{"formula": "KSrSb", "sg": "P63/mmc, No. 194", "xc": "PET-OMAD-S (machine-learned potential)", "lowest q = 0 optical phonon frequency ν_opt (minus sign if imaginary) [1/cm]": 66.31, "directionally averaged lattice thermal conductivity κL at 300 K [W m-1 K-1]": 1.530, "κph(300 K) perpendicular to the c axis [W m-1 K-1]": 1.499, "lattice thermal conductivity κL along c at 300 K [W m-1 K-1]": 1.593, "Tr(κL)/3 at 300 K with zero isotopic mass variance [W m-1 K-1]": 1.537}
{"formula": "Cs2LiLuCl6", "sg": "Fm-3m, No. 225", "xc": "DFT (PBEsol)", "lowest q = 0 optical phonon frequency ν_opt (minus sign if imaginary) [1/cm]": 48.26}
{"formula": "monoclinic dilithium carbonate", "xc": "DFT (r2SCAN)", "lowest q = 0 optical phonon frequency ν_opt (minus sign if imaginary) [1/cm]": 96.87, "directionally averaged lattice thermal conductivity κL at 300 K [W m-1 K-1]": 6.905, "Tr(κL)/3 at 300 K with zero isotopic mass variance [W m-1 K-1]": 6.956, "measured": "thermal conductivity = 1.463 W/(m K) (solid)"}
{"formula": "Ta2Fe3Mn", "sg": "R-3m, No. 166", "xc": "MACE-MPA-0 (machine-learned potential)", "lowest q = 0 optical phonon frequency ν_opt (minus sign if imaginary) [1/cm]": 111.0}
{"formula": "Ta2Se3", "sg": "P21/m, No. 11", "case": "under biaxial strain of -1.2% in the (100) plane", "xc": "DFT (PBEsol)", "lowest q = 0 optical phonon frequency ν_opt (minus sign if imaginary) [1/cm]": 81.53}
{"formula": "BaCdAu2Zn", "sg": "F222", "xc": "DFT (r2SCAN)", "lowest q = 0 optical phonon frequency ν_opt (minus sign if imaginary) [1/cm]": 46.40}
{"formula": "TiNiGe", "sg": "Pnma, No. 62", "case": "+1.5% (001) biaxial strain, out-of-plane dimension fixed", "xc": "DFT (r2SCAN)", "lowest q = 0 optical phonon frequency ν_opt (minus sign if imaginary) [1/cm]": 103.8}
{"formula": "LaHfNi", "sg": "P4/nmm", "xc": "DFT (PBEsol)", "lowest q = 0 optical phonon frequency ν_opt (minus sign if imaginary) [1/cm]": 62.82, "phonon-induced electrical resistivity parallel to the basal plane at 300 K [uOhm cm]": 28.12, "e-ph resistivity at 300 K (I ∥ c) [uOhm cm]": 20.00, "electron-phonon coupling constant λ": 0.481, "electronic mean free path at T = 300 K [nm]": 4.842}
{"formula": "ZrMgSi", "sg": "P-6m2, No. 187", "xc": "PET-OMAD-S (machine-learned potential)", "remark": "doubtful: it relaxed to a cell whose proportions differ from the given one's by over 8%", "lowest q = 0 optical phonon frequency ν_opt (minus sign if imaginary) [1/cm]": 90.54}
{"formula": "K2MoF5", "sg": "P4/mmm, No. 123", "xc": "PET-OMat-S (machine-learned potential)", "remark": "not the ground state", "lowest q = 0 optical phonon frequency ν_opt (minus sign if imaginary) [1/cm]": -69.42}
{"formula": "La2CdSi", "sg": "Pmmm, No. 47", "xc": "DFT (PBEsol)", "lowest q = 0 optical phonon frequency ν_opt (minus sign if imaginary) [1/cm]": 70.60}
{"formula": "ordered In0.75Al0.25Sb0.75As0.25", "sg": "Cm, No. 8", "case": "under uniaxial strain of -1.5% in the [100] direction", "xc": "DFT (r2SCAN)", "lowest q = 0 optical phonon frequency ν_opt (minus sign if imaginary) [1/cm]": 47.86}